First-principles data

| crystal | symmetry | case | functional | remark | result |
|---|---|---|---|---|---|
| HfPd2Ag | P4/mmm | (110) surface, 4.8 Å film | HSE | doubtful | E_vac − EF 4.13 eV |
| BaPtGa | P4/nmm, no. 129 | (100) slab, 6.9 Å film | HSE | - | computed VBM–CBM gap 0.00 eV |
| MoPt2Ge3 | Pmc2_1, no. 26 | (110) slab, 10.1 Å film | HSE | - | electronic density of states near the Fermi level (within about 0.2 eV) 0.290 states/eV per atom |
| InNbO4 (indium niobate) | P2/c, no. 13 | Cu_In, 25% Cu | PBEsol+SOC | - | total spin moment per cell 1.996 μ_B; largest single-site spin moment (m_max) 0.869 μ_B; largest single-atom μ_orb (magnitude) 0.090 μ_B |
| Ta2ReS5Se | Cm, no. 8 | - | SCAN | - | electronic density of states near the Fermi level (within about 0.4 eV) 0.390 states/eV per atom |
| MoAl5 | P6322 | Ag substituting for Mo, 1 in 6 | r²SCAN | - | cell length a 4.873 angstrom; lattice constant c 8.936 angstrom; avg. dopant–NN distance (12 neighbors) 2.833 angstrom; volume change per atom 1.187 % |
| TiV3 | Cmcm, no. 63 | (110) slab, 9.9 Å film | DFT-LDA | - | E_vac − EF 3.61 eV |
| wurtzite boron nitride | - | Ga_B, 1 in 36 | GGA-PBEsol | - | substitutional energy 4.62 eV |
| SrZrPI | R3m | (11-20) surface, 4.0 Å film | r²SCAN | - | electron affinity 2.49 eV |
| ZrSn2PtSe8 | C2, no. 5 | sheet, 1 layer | r2SCAN+rVV10 | - | hole effective mass mh* harmonically averaged over directions 0.383 m_e |
| YbPd2Pt | P4/mmm, no. 123 | - | HSE12s | - | computed VBM–CBM gap 0.00 eV |
| Co3Cu4 | R3m, no. 160 | - | GGA-PBEsol | - | ΔHf 0.08 eV per atom |